Formula	Symmetry	Method	Remark	Total magnetic moment per atom [Bohr magnetons per atom]
cubic Cr1 Re2 Ti1	Fm3̄m, No. 225	r²SCAN	-	0.00
monoclinic O8 S6 Si4 W3	C2/m, No. 12	r2SCAN+rVV10	-	0.00
rhombohedral As1 Sc3 Se2	R3̄m, No. 166	r²SCAN	-	0.00
orthorhombic Cd1 Cs1 Dy1 Se3	Cmcm, No. 63	r2SCAN+rVV10	4f moments left out	0.00
tetragonal B1 C2 Sc2	I4/mmm, No. 139	r²SCAN	-	0.00
rock-salt silver iodide	-	HSE	-	0.00
cubic N1 S1 Sc2	Fd3̄m, No. 227	r²SCAN	-	0.00
BaSr5O6	C2/m	r²SCAN	-	0.00
tetragonal Cu2 In9 N8	I4̄m2, No. 119	r²SCAN	-	0.00
rhombohedral As2 Ca9 Mn1 O16	R3̄m, No. 166	r2SCAN+U+rVV10	the magnetic order is undecided	0.11
LaY5Te4	R-3m	r2SCAN+rVV10	the magnetic order is undecided	0.00
tetragonal Al2 Cs1 O6 Ta1	I4₁/a, No. 88	HSE	-	0.00